First-principles data

r²SCAN run on TiMn2Pt8 in C2/m finished: ρλ along the worst axis = 27.1 ×10⁻¹⁶ Ω m²
r²SCAN run on Rh5Cu in P4/mmm finished: ρλ along the worst axis = 6.08 ×10⁻¹⁶ Ω m²
r²SCAN run on Ag12ZnSn3 in P4/mmm finished: ρλ along the worst axis = 12.9 ×10⁻¹⁶ Ω m²
r²SCAN run on RhIrGe2 in Pmn21 finished: ρλ along the worst axis = 24.5 ×10⁻¹⁶ Ω m²
r²SCAN run on VCrRh6 in P4/mmm finished: ρλ along the worst axis = 8.48 ×10⁻¹⁶ Ω m²
r²SCAN run on La2RuCu2 in C2/m finished: ρλ along the worst axis = 29.2 ×10⁻¹⁶ Ω m²
r²SCAN run on La3Mn2N5 in Immm finished: ρλ along the worst axis = 185 ×10⁻¹⁶ Ω m²
r²SCAN run on V12Ga3Al in Pmmm finished: ρλ along the worst axis = 37.2 ×10⁻¹⁶ Ω m²
r²SCAN run on TiNb3Sn2B2 in P3m1 finished: ρλ along the worst axis = 26.0 ×10⁻¹⁶ Ω m²
r²SCAN run on Zr2NbPt in P4/mmm finished: ρλ along the worst axis = 13.5 ×10⁻¹⁶ Ω m²
r²SCAN run on Sr2MnPt2 in Immm finished: ρλ along the worst axis = 29.3 ×10⁻¹⁶ Ω m²
r²SCAN run on AgGaAl in I4mm finished: ρλ along the worst axis = 9.29 ×10⁻¹⁶ Ω m²
r²SCAN run on AgAuGa4 in P4/mmm finished: ρλ along the worst axis = 11.2 ×10⁻¹⁶ Ω m²
r²SCAN run on V3Ni4Si4 in Immm finished: ρλ along the worst axis = 76.2 ×10⁻¹⁶ Ω m²
r²SCAN run on TiNiSi-type LaPdSn finished: ρλ along the worst axis = 26.1 ×10⁻¹⁶ Ω m²
r²SCAN run on Sr8Mg2Ga in C2/m finished: ρλ along the worst axis = 70.3 ×10⁻¹⁶ Ω m², transport spin polarisation = -72 %
r²SCAN run on CaRhAg in Imma finished: ρλ along the worst axis = 19.1 ×10⁻¹⁶ Ω m²
r²SCAN run on RhPt2 in Cmcm finished: ρλ along the worst axis = 5.82 ×10⁻¹⁶ Ω m², transport spin polarisation = 0.0 %
r²SCAN run on Sc2FePt in P4/mmm finished: ρλ along the worst axis = 12.9 ×10⁻¹⁶ Ω m², transport spin polarisation = 40 %
r²SCAN run on NiRu2Pt in Pmm2 finished: ρλ along the worst axis = 11.9 ×10⁻¹⁶ Ω m²
r²SCAN run on VMn2Fe5 in I4/mmm finished: ρλ along the worst axis = 20.5 ×10⁻¹⁶ Ω m², transport spin polarisation = 17 %
r²SCAN run on Y4TaN5 in I4 finished: ρλ along the worst axis = 17.8 ×10⁻¹⁶ Ω m²
r²SCAN run on YScZr in C2/m finished: ρλ along the worst axis = 33.0 ×10⁻¹⁶ Ω m²
r²SCAN run on LaRuZn11 in C2/m finished: ρλ along the worst axis = 25.2 ×10⁻¹⁶ Ω m²